Formula  Symmetry  System  Theory  Change in relaxation volume upon pair formation [Å^3]  Largest displacement among the host lattice atoms [Å]  Partial charge on carbon from Bader analysis [e]  Closest C-Ru contact [Å]  Partial charge on sulfur from Bader analysis [e]  Closest S-Ru contact [Å]
Ru  P6<sub>3</sub>/mmc, hexagonal  C_i–S_Ru defect pair, pair at 4.73 Å in a cell of 96 lattice sites, no bridging host atoms, 6 Ru in the first shell of C  r2SCAN meta-GGA  -0.5  0.25  -0.81  1.92  -0.54  2.39